Simulation summary

We ran TASK on C on O's site near the interface of amorphous HfO2 on amorphous InGa3Zn2O8 (0.1 Å into the amorphous HfO2 from interface 1) (remark: one site in one model; includes a wider rearrangement of the stack; its depth differs with its charge; the same calculation in HSE06 missed its lab check) and found that its transition level above valence band of amorphous InGa3Zn2O8 (+6/+2) is 2.51 eV.